Formula; Space group; Case; Functional; Remark; Result
Cu2CdWO4; I4mm; under 4 GPa; BLYP; -; cell volume per atom 15.7 Å3/atom
Lu3Co6Si2; Im-3m; -; PBE; -; formation enthalpy -0.52 eV atom⁻¹
ordered PdGe0.5Si0.5; Pm; -; PET-OMat-S (machine-learned potential); without LO-TO splitting; highest phonon wavenumber at q = 0 (without LO–TO splitting) 331 cm-1
AgLiBeS2; I-4m2; -; SevenNet-0 (machine-learned potential); without LO-TO splitting; highest phonon wavenumber at q = 0 (without LO–TO splitting) 585 cm-1
HfAsI; P3m1; -; LDA; -; electron effective mass 0.46 m0
RbScHf2O6; Amm2; -; PBE; -; hole effective mass mh* harmonically averaged over directions 1.841 m0
HfCo3P2; P6/mmm; -; MACE-MPA-0 (machine-learned potential); -; minimum optical phonon frequency ω_min at the Γ point (imaginary modes negative) 63.73 cm-1
Fe3CoMn3; Cm; -; PET-OMat-S (machine-learned potential); -; cell volume per atom 11.1 Å3/atom
CSi3O8; C2; -; MACE-MPA-0+D3(BJ) (machine-learned potential); -; cell volume per atom 11.6 Å3/atom
AlGaP2; P3m1; -; GFN1-xTB (tight binding); -; C44 30.40 GPa
Ba6SnSiO10; I-42m; -; rigid-ion Morse (force field); -; cell volume per atom 17.9 Å3/atom
TiNbGe2Si2; F222; -; PET-OMAD-S (machine-learned potential); -; "Hill shear modulus 105.1 GPa; VRH-averaged elastic modulus E 252.9 GPa; Poisson's ratio from the Hill-averaged bulk and shear moduli 0.203; longitudinal sound velocity vl (polycrystalline) 6.661 km s⁻¹; transverse sound velocity vt of the polycrystalline aggregate 4.065 km s⁻¹; elastic-constant Debye temperature TD 543.3 K"